Computed values

[r2SCAN+rVV10] single sodium atom on the (0001) face of cobalt (remark: this method missed its lab check on barriers): activation energy for adatom hopping along the easiest direction = 0.007 eV
[r2SCAN+rVV10] a single W adatom on one layer of pseudomorphic Re on Ru(0001) (remark: not checked against measurements; the added element's arrangement is assumed): activation energy for adatom hopping along the easiest direction = 0.513 eV
[PBEsol] single silver atom on the (111) face of copper (remark: the same calculation in r2SCAN+rVV10 missed its lab check on barriers): activation energy for adatom hopping along the easiest direction = 0.044 eV
[r2SCAN+rVV10] single Cu adatom on the Mo_0.75W_0.25 top layer of Mo(110) (remark: not checked against measurements; the added element's arrangement is assumed): activation energy for adatom hopping along the easiest direction = 0.350 eV
[RPBE] single Mo adatom on Ta(110) covered by one pseudomorphic Ru layer (remark: not checked against measurements; a lower route may have been missed; the adatom is metastable, as it's lower once it enters or rearranges the surface; it may sink or react before it hops; the clean slab's structure differs between functionals; the added element's arrangement is assumed): activation energy for adatom hopping along the easiest direction = 0.505 eV, E_d (hopping, second easiest direction) = 0.505 eV
[PBEsol] lone Mo atom adsorbed on Ir(111) with both in-plane lattice constants expanded by 3% (remark: not checked against measurements): activation energy for adatom hopping along the easiest direction = 0.643 eV
[PBEsol] a single W adatom on one layer of pseudomorphic Ag on Pt(111) (remark: not checked against measurements; the added element's arrangement is assumed): activation energy for adatom hopping along the easiest direction = 0.056 eV
[PBEsol] single oxygen atom on the (111) face of aluminum (remark: the same calculation in r2SCAN+rVV10 missed its lab check on barriers): activation energy for adatom hopping along the easiest direction = 0.796 eV
[r2SCAN+rVV10] lone Cl adatom on otherwise adsorbate-free α-Al2O3(0001) (remark: this method missed its lab check on barriers; may depend on the cell and k-mesh): activation energy for adatom hopping along the easiest direction = 1.012 eV
[RPBE] one adsorbed Cu atom on a (111)-oriented Rh substrate compressed by 1.5% along both in-plane directions (remark: not checked against measurements): activation energy for adatom hopping along the easiest direction = 0.097 eV
[rev-vdW-DF2] adsorbed Pt monomer on clean NiSi(010) (Miller indices referred to the Pnma cell with shortest edge b) (remark: the same calculation in r2SCAN+rVV10 missed its lab check on barriers; probably depends on the cell's size; the thin slab distorts; the surface is metastable, as it has a lower form): activation energy for adatom hopping along the easiest direction = 0.648 eV, E_d (hopping, second easiest direction) = 2.168 eV
[rev-vdW-DF2] a single Zr adatom on monolayer MoS2 (remark: the same calculation in r2SCAN+rVV10 missed its lab check on barriers; the adatom is metastable, as it's lower once it enters or rearranges the surface; it may sink or react before it hops; assumes that the spin changes freely along the path): activation energy for adatom hopping along the easiest direction = 0.659 eV
[PBEsol] a single Mo adatom on Nb(100) (remark: the same calculation in r2SCAN+rVV10 missed its lab check on barriers): activation energy for adatom hopping along the easiest direction = 1.237 eV
[RPBE] single molybdenum atom on the (100) face of tungsten (remark: the same calculation in r2SCAN+rVV10 missed its lab check on barriers): activation energy for adatom hopping along the easiest direction = 1.838 eV, E_d (hopping, second easiest direction) = 2.186 eV, activation energy for adatom exchange with a surface atom = 2.188 eV
[RPBE] isolated Ta atom on TiN(111) capped with a complete layer of O on the lattice sites of the next N layer (remark: the same calculation in r2SCAN+rVV10 missed its lab check on barriers; an idealized termination): activation energy for adatom hopping along the easiest direction = 1.022 eV